r2SCAN+rVV10 gives PdNi$_{2}$O$_{4}$ (space group Cmmm, #65) a maximum site-projected spin moment of 1.618 Bohr magnetons.
PBEsol gives Ba2GeO4 (space group I4/mmm) (-1% uniaxial strain along [001]) a strain energy per atom of 0.675 meV per atom and a stress along the uniaxial loading direction (positive for tension) of -1.507 GPa.
LDA predicts that BiYMn$_{2}$O$_{6}$ (space group R3, #146) has a magnetic moment per atom of 0.79 μB/atom.
HSE06 gives BaAuO2 (space group P63/mmc) (+3.38% shear strain between [0001] and [11-20]) (remark: doubtful: the cell isn't fully relaxed) a mean density of states in a window of roughly ±0.2 eV centred on E$_{F}$ of 0.900 states/eV per atom, a strain energy per atom of -12.06 meV per atom and a shear stress of 0.241 GPa.
PET-OMat-S (machine-learned potential) gives VCoO$_{3}$ (space group R$\bar{3}$, #148) a cell volume per atom of 10.4 Å³/atom.
MACE-MPA-0 (machine-learned potential) predicts that TaNb$_{3}$AsBi$_{3}$ (space group Pmm2, #25) (+2.4% axial strain along [010] at fixed cross-section) has a wavenumber of the lowest-lying optical phonon at the Brillouin zone centre (negative if imaginary) of 29.52 1/cm.
PET-OMat-S (machine-learned potential) predicts that AgPt5 (space group C2/m) has a cell volume per atom of 15.9 Å³/atom.
HSE06 gives InTl$_{2}$Sc$_{3}$Te$_{6}$ (space group C2/m, #12) a shear modulus (VRH average) of 21.81 GPa, a polycrystalline Young's modulus (Hill) of 54.24 GPa, a highest Gamma-point phonon wavenumber of the calculated cell of 239.5 1/cm, a ΔE$_{mix}$ vs. R$\bar{3}$m ScInTe$_{2}$ and R$\bar{3}$m ScTlTe$_{2}$ of 0.497 meV per atom, a Poisson's ratio (Voigt–Reuss–Hill average) of 0.244 and a polycrystalline longitudinal sound velocity of 3.211 km s⁻¹.
HSE06 gives Ti$_{4}$SiCN$_{2}$ (space group Pmm2, #25) (same cell size and shape as Mo$_{4}$SiCN$_{2}$) a mean density of states in a window of roughly ±0.2 eV centred on E$_{F}$ of 0.353 states/eV per atom.
PBEsol predicts that BiYF6 (space group Fm-3m) (remark: without LO-TO splitting) has a highest optical phonon frequency at Γ of 565 1/cm.
r2SCAN gives BiK$_{2}$CsF$_{6}$ (space group R3, #146) (same cell size and shape as CsRb$_{2}$BiF$_{6}$) (remark: without LO-TO splitting) a highest optical phonon frequency at Γ of 412 1/cm.
PBEsol gives AlGa$_{2}$BAs$_{4}$ (space group P$\bar{4}$2m, #111) (remark: doubtful) a total (electronic + ionic) dielectric constant of 14.7.
HSE06 predicts that Al5P2AsN2 (space group I-4m2) (at 1.5 GPa) has a cell volume per atom of 15.8 Å³/atom.
PET-OMat-S (machine-learned potential) predicts that Cu$_{3}$Rh$_{2}$Mo$_{3}$ (space group P$\bar{4}$m2, #115) has a shear modulus (VRH average) of 59.37 GPa, a polycrystalline Young's modulus (Hill) of 162.5 GPa, a C$_{11}$ of 232.9 GPa, a C$_{12}$ of 189.4 GPa, a C$_{13}$ of 188.7 GPa and a C$_{33}$ of 259.9 GPa.
r2SCAN gives Si$_{5}$C (space group I$\bar{4}$m2, #119) a formation energy per atom of 0.23 eV atom⁻¹.
r2SCAN gives Ga$_{2}$InBAs$_{4}$ (space group R3m, #160) (-1.6% biaxial strain parallel to (0001)) a mean density of states in a window of roughly ±0.2 eV centred on E$_{F}$ of 0.029 states/eV per atom, a strain energy per atom of 5.611 meV per atom and an average in-plane stress (tensile positive) of -2.637 GPa.